Computed values

harmonic transition-state theory on RPBE//rev-vdW-DF2 run on the reaction AlH(N(CH3)2)* → AlH* + N(CH3)2* on Al/Ni-terminated NiAl(110) finished: log10 of the forward rate constant in s⁻¹ (200 °C) = 0.9, log10 of the forward rate constant in s⁻¹ (300 °C) = 3.0, log10 of the forward rate constant in s⁻¹ (400 °C) = 4.4, log10 of the backward rate constant in s⁻¹ (300 °C, per site at unit coverages) = 9.8